Computed values

transition-state theory on r2SCAN+rVV10 gives the etch step (*N)2(*NH)SiH + HF(g) → (*N)2SiHF···*NH2 (HF adding across the Si-N back bond (to *NH)) on β-Si3N4(0001) with surface Si-H and NH densities of 6.0 and 6.0 nm⁻² (lateral cell size: 1.50 nm²) (remark: this method missed its lab check on barriers) a log10(r/s⁻¹) for barrier crossing per vacant site from the gas at 1 Torr and 25 °C of -8.5, a log10(r/s⁻¹) for barrier crossing per vacant site from the gas at 1 Torr and 250 °C of -3.9, a log10(r/s⁻¹) for barrier crossing per vacant site from the gas at 1 Torr and 600 °C of -1.4, a base-10 logarithm of the first-order rate constant in s⁻¹ for reaction of the adsorbed reactant at 25 °C of -6.6, a base-10 logarithm of the first-order rate constant in s⁻¹ for reaction of the adsorbed reactant at 250 °C of 1.4 and a base-10 logarithm of the first-order rate constant in s⁻¹ for reaction of the adsorbed reactant at 600 °C of 5.6.

r2SCAN+rVV10//rev-vdW-DF2 predicts that the elementary step CH3CCHC(CH3)O* + * → CH3CCHCCH3* + O* on NiAl(100) with Al termination (remark: the same calculation in rev-vdW-DF2 missed its lab check; a lower path, on which other bonds change too, may exist) has an intrinsic activation energy of the surface step, from the adsorbed reactant of 0.50 eV.